Calculated properties

At the r2SCAN+U level, Ba1 C2 Ni1 O6 (#166) shows a crystal density of 4.35 g/cm³. According to r2SCAN+rVV10, Ce1 S6 Sb2 Tl2 (#12) has a crystal density of 5.33 g/cm³. At the DFT-r2SCAN level, YCuO3 (P63cm) shows a crystal density of 5.46 g/cm³. At the DFT-r2SCAN level, O3 Pb1 Zr1 (#99) shows a crystal density of 7.86 g/cm³. In experiments on O3 Pb1 Zr1 (Pbam), the density is 8.3 g/cm³. According to DFT-r2SCAN, Ag1 Ba1 Ca2 (#63) has a crystal density of 3.46 g/cm³. According to DFT-r2SCAN, Ag1 Eu1 O4 Ti1 (#57) has a crystal density of 6.87 g/cm³. According to r2SCAN+U, Cr1 O8 Ta2 Zn2 (#15) has a crystal density of 7.53 g/cm³. According to r2SCAN+U, Cr1 O7 V2 (#205) has a crystal density of 2.97 g/cm³.